compound  symmetry  system  method  remark  result
amorphous Si3N4  -  N vacancy, mean over sites  DFT-HSE06  this method missed its lab check in oxides; a learned potential made the glass; only 3 of 12 sites gave a value  vertical level above valence band (charge +2 to +3) -0.79 eV; vertical level below conduction band (charge +2 to +3) 4.95 eV
tetragonal Hf3Pd4Sb4  I-42m  -  GW (G0W0@r²SCAN)  -  computed band gap 0.73 eV
Ti2IrCu  P4/mmm  193Ir Mössbauer spectrum  DFT-r2SCAN  -  quadrupole splitting (Ir) 0.91 mm/s; field gradient Vzz (Ir) 5.93 ×10²¹ V/m²; field gradient's asymmetry (Ir) 0.00
MnAsO4·H2O  C2/c  -  r²SCAN+U  -  rms displacement at 298 K (As, a) 0.068 Å; rms displacement at 298 K (As, b) 0.071 Å; rms displacement at 298 K (As, c) 0.072 Å; rms displacement at 298 K (O, a) 0.088 Å; rms displacement at 298 K (O, b) 0.102 Å; rms displacement at 298 K (O, c) 0.103 Å
orthorhombic RhAuSn4  Pbam  197Au Mössbauer spectrum  DFT-r2SCAN  -  quadrupole splitting (Au) -1.36 mm/s; field gradient Vzz (Au) -12.8 ×10²¹ V/m²; field gradient's asymmetry (Au) 0.04
monoclinic Y4PtBi  P21/m  -  DFT-r2SCAN  -  energy of formation -0.84 eV/atom
cubic K4NaHg3F12  Im-3m  -  DFT-r2SCAN  -  field gradient Vzz (Hg) -9.95 ×10²¹ V/m²
ScTi2Nb  P4/mmm  -  r²SCAN with spin–orbit coupling  -  magnetic anisotropy constant -0.14 MJ/m³
monoclinic Sc2IrGe2  C2/m  -  DFT-r2SCAN  -  field gradient Vzz (Ir) 21.8 ×10²¹ V/m²; field gradient's asymmetry (Ir) 0.31; quadrupole coupling size (Ir) 430 MHz; highest NQR line (Ir) 218 MHz
rhombohedral La2MgIrO6  R-3  -  DFT-r2SCAN  -  sizes of spin moments (with spin-orbit coupling, Ir) 0.06 μB; net spin moment (with spin-orbit coupling) 0.13 μB per formula unit
monoclinic Cu2Al2SeS3  C2  -  DFT-r2SCAN  signs depend on the cell's orientation  second-harmonic coefficient (d16) -4.81 pm/V; second-harmonic coefficient (d22) -3.43 pm/V; second-harmonic coefficient (d23) 3.29 pm/V; second-harmonic coefficient (d14) 0.97 pm/V
KCePuS4  Imma  -  r²SCAN+rVV10  -  mean Bader basin volume (K) 22.4 Å³; mean Bader basin volume (Ce) 20.1 Å³; mean Bader basin volume (Pu) 20.2 Å³; mean Bader basin volume (S) 35.9 Å³
tetragonal Si5H8Cl4  I-4  -  r²SCAN+rVV10  -  rms displacement at 298 K (Si, c) 0.148 Å; rms displacement at 298 K (Si, perpendicular to c) 0.149 Å; rms displacement at 298 K (H, c) 0.230 Å; rms displacement at 298 K (H, perpendicular to c) 0.238 Å; rms displacement at 298 K (Cl, c) 0.180 Å; rms displacement at 298 K (Cl, perpendicular to c) 0.171 Å
RbPt(SO4)2  P-1  -  DFT-r2SCAN  -  rms displacement at 298 K (Rb, a) 0.146 Å; rms displacement at 298 K (Rb, b) 0.153 Å; rms displacement at 298 K (Rb, c) 0.152 Å; rms displacement at 298 K (Pt, a) 0.092 Å; rms displacement at 298 K (Pt, b) 0.112 Å; rms displacement at 298 K (Pt, c) 0.107 Å
tetragonal HfSiSe (hafnium silicon selenide)  P4/nmm  conduction-band electrons  r²SCAN with spin–orbit coupling  The undoped crystal's own electrons and holes change the coefficient by 10 μV/K or more up to 10²¹ per cm³ at 300 K, up to 10²¹ at 600 K and up to 10²¹ at 900 K, and the second set's often at heavier doping and lower temperature too. Those values hang on the overlap, and on giving electrons and holes the same relaxation time. r2SCAN can close a real gap. HSE06 gives these bands no gap  Seebeck coefficient at 600 K (doping 1e+21 per cm³) -2 μV/K
monoclinic SrCuSbTe3  P21/m  p-type transport  r²SCAN with spin–orbit coupling  The undoped crystal's own electrons and holes change the coefficient by 10 μV/K or more up to 10¹⁹ per cm³ at 600 K and up to 10²⁰ at 900 K, and the second set's often at heavier doping and lower temperature too. Those values, of which some even have their sign reversed, hang on the gap, and on giving electrons and holes the same relaxation time. r2SCAN usually makes a gap too narrow. HSE06 gives these bands a gap of 0.89 eV  Seebeck coefficient at 600 K (doping 1e+18 per cm³) 11 μV/K; Seebeck coefficient at 600 K (doping 1e+21 per cm³) 22 μV/K